Calculated properties

IrCoP [F-43m] | r²SCAN | mass density: 12.24 g/cm3 | energy relative to the most stable decomposition products: -8 meV atom⁻¹ | cohesive energy Ec: 5.55 eV atom⁻¹ | Fermi-level density of states: 0.35 per eV per atom
SnPtNb [F-43m] | r²SCAN | mass density: 10.93 g/cm3 | energy relative to the most stable decomposition products: 160 meV atom⁻¹ | cohesive energy Ec: 5.55 eV atom⁻¹ | Fermi-level density of states: 0.91 per eV per atom